DFT results

compound, space group, functional, result
CuFeO5Y2, #31, r2SCAN+U, gain of a spin spiral over the lowest collinear order 4.3 meV per magnetic atom; twist of the spin spiral 267 ° per nm; period of the spin spiral 13 Å; angle from collinear of the spiral's nearest spins that turn 86 °
pyrophanite (manganese titanate), #148, r2SCAN+U, gain of a spin spiral over the lowest collinear order 0.0 meV per magnetic atom; twist of the spin spiral 0 ° per nm; angle from collinear of the spiral's nearest spins that turn 0.00 °; share of a twist's cost that competing couplings take away 5 %